{"compound": "Ba2Cu4BiSb3", "space_group": "P-4m2, No. 115", "method": "r2SCAN", "interband ε2 (3 eV)": 14, "interband ε2 (5 eV)": 6.9}
{"compound": "ZrCo2B2", "space_group": "P2_1/m, No. 11", "method": "r2SCAN", "interband ε2 (0.5 eV)": 73, "interband ε2 (0.75 eV)": 43, "interband ε2 (1 eV)": 39, "interband ε2 (1.25 eV)": 33, "interband ε2 (1.5 eV)": 31, "interband ε2 (2 eV)": 24}
{"compound": "Ag2Sn2Bi", "space_group": "P4/mbm", "method": "r2SCAN", "interband ε2 (3 eV)": 11, "interband ε2 (5 eV)": 3.2}
{"compound": "YMgSn2", "space_group": "P4/mmm", "method": "r2SCAN", "interband ε2 (3 eV)": 12, "interband ε2 (5 eV)": 8.6}